Computed values

1. VO₂ (vanadium(IV) oxide) (space group P1̄), (1 0 0) surface, 9.2 Å thick: HSE06 largest spin moment on one atom 1.454 μB
2. Ca1 O8 Sr1 U2 (space group P2/m), neutral O vacancy (site 3 of 4), 24-atom supercell: B3PW91 net spin moment of the cell 2 μB, largest spin moment on one atom 1.036 μB
3. Ir1 Rh2, (001)-oriented slab, ~11 Å thick, outermost Ir replaced by Cu: r2SCAN density of states within about 0.2 eV of the Fermi level 1.294 states/eV per atom
4. CrRh3, (100) film, about 8 Å thick: PBEsol net magnetic moment 0.36 μB per atom
5. O4 Pt1 Sn1, neutral O vacancy (next to 1 Pt and 2 Sn) in a sheet, 36-atom supercell: r²SCAN+D3(BJ)-ATM (remark: doubtful) electron affinity 5.33 eV
6. Al1 At1 Se1 (space group C2/m), Br dopant on a Se site, on 1 of 12 sublattice sites: HSE06+D3(BJ) theoretical widest gap near the Fermi level 1.707 eV, theoretical gap between filled and empty levels 0.000 eV
7. Cr1 F6 Mg1 Rb1 (space group P312), (112̄0) surface, 7.8 Å thick: HSE06 net magnetic moment 0.33 μB per atom
8. SrLaSi3 (space group Cmcm), (100) surface, 9.0 Å film: MVS (remark: doubtful) density of states within about 0.2 eV of the Fermi level 0.668 states/eV per atom